Simulation summary

## CaMgCo4O8 in Amm2
PET-OMat-S (machine-learned potential) results
Hill-averaged shear modulus GH: 80.99 GPa
polycrystalline Young's modulus (Hill): 209.4 GPa
highest Γ-point phonon frequency of the simulation cell: 601.5 cm-1
isotropic Poisson ratio (VRH): 0.293
vL (polycrystal): 7.102 km/s
transverse acoustic velocity vT in polycrystalline form: 3.846 km/s

## monoclinic SnPbSi2Ge4 in No. 8
PET-OMAD-S (machine-learned potential) results
Hill-averaged shear modulus GH: 28.80 GPa
polycrystalline Young's modulus (Hill): 73.86 GPa
highest Γ-point phonon frequency of the simulation cell: 373.3 cm-1
mixing energy relative to SnSiGe2 and PbSiGe2 in the Cm structure: 2.271 meV per atom
isotropic Poisson ratio (VRH): 0.282
vL (polycrystal): 4.139 km/s

## orthorhombic ordered Zn0.25Cd0.75As2 in No. 21
PET-OMat-S (machine-learned potential) results
Hill-averaged shear modulus GH: 18.36 GPa
polycrystalline Young's modulus (Hill): 47.01 GPa
highest Γ-point phonon frequency of the simulation cell: 251.6 cm-1
mixing energy relative to CdAs2 and ZnAs2 in the I4122 structure: 2.180 meV per atom
isotropic Poisson ratio (VRH): 0.280
vL (polycrystal): 3.325 km/s

## trigonal ordered Ge0.25Si0.75 in No. 156
GFN1-xTB (tight binding) results
Hill-averaged shear modulus GH: 41.61 GPa
polycrystalline Young's modulus (Hill): 106.6 GPa
C11: 144.8 GPa
C12: 54.29 GPa
C13: 42.08 GPa
C33: 163.3 GPa

## monoclinic ordered Cd0.375Zn0.625S in No. 6
PET-OMat-S (machine-learned potential) results
Hill-averaged shear modulus GH: 25.28 GPa
polycrystalline Young's modulus (Hill): 66.69 GPa
highest Γ-point phonon frequency of the simulation cell: 317.5 cm-1
isotropic Poisson ratio (VRH): 0.319
vL (polycrystal): 4.714 km/s
transverse acoustic velocity vT in polycrystalline form: 2.430 km/s

## trigonal In9AlGa2N12 in No. 157
PET-OMat-S (machine-learned potential) results
Hill-averaged shear modulus GH: 60.96 GPa
polycrystalline Young's modulus (Hill): 157.8 GPa
highest Γ-point phonon frequency of the simulation cell: 670.9 cm-1
mixing energy relative to In3AlN4 and In3GaN4 in the P3m1 structure: -1.187 meV per atom

## orthorhombic Al2B4P5N in No. 21
MACE-MPA-0 (machine-learned potential) results
Hill-averaged shear modulus GH: 60.03 GPa
polycrystalline Young's modulus (Hill): 154.2 GPa
highest Γ-point phonon frequency of the simulation cell: 552.2 cm-1
mixing energy relative to AlB2N3 and AlB2P3 in the I-4m2 structure: 202.2 meV per atom
isotropic Poisson ratio (VRH): 0.285
estimated Vickers hardness (empirical correlation): 9.064 GPa

## monoclinic La3YO6 in No. 6
PBEsol results
Hill-averaged shear modulus GH: 38.15 GPa
polycrystalline Young's modulus (Hill): 103.8 GPa
isotropic Poisson ratio (VRH): 0.361
vL (polycrystal): 5.181 km/s
transverse acoustic velocity vT in polycrystalline form: 2.418 km/s
Debye characteristic temperature from elastic data: 326.4 K

## Na4MgCdCl8 in P2/m
SevenNet-l3i5 (machine-learned potential) results
Hill-averaged shear modulus GH: 10.10 GPa
polycrystalline Young's modulus (Hill): 26.53 GPa
highest Γ-point phonon frequency of the simulation cell: 305.8 cm-1
mixing energy relative to Na2CdCl4 and Na2MgCl4 in the Pbam structure: 1.345 meV per atom
isotropic Poisson ratio (VRH): 0.313
vL (polycrystal): 3.815 km/s

## Mg4Se3Te in Cm
SevenNet-l3i5+D3(BJ) (machine-learned potential) results
Hill-averaged shear modulus GH: 15.89 GPa
polycrystalline Young's modulus (Hill): 42.57 GPa
isotropic Poisson ratio (VRH): 0.339
vL (polycrystal): 4.326 km/s
transverse acoustic velocity vT in polycrystalline form: 2.134 km/s
Debye characteristic temperature from elastic data: 236.4 K

## orthorhombic ordered WGe0.5Si1.5 in No. 65
SevenNet-0 (machine-learned potential) results
Hill-averaged shear modulus GH: 59.68 GPa
polycrystalline Young's modulus (Hill): 162.7 GPa

## BiSbAsPO10 in P1
MACE-MPA-0 (machine-learned potential) results
Hill-averaged shear modulus GH: 32.82 GPa
polycrystalline Young's modulus (Hill): 82.95 GPa
highest Γ-point phonon frequency of the simulation cell: 941.2 cm-1
mixing energy relative to BiSbAs2O10 and BiSbP2O10 in the P-1 structure: 1.287 meV per atom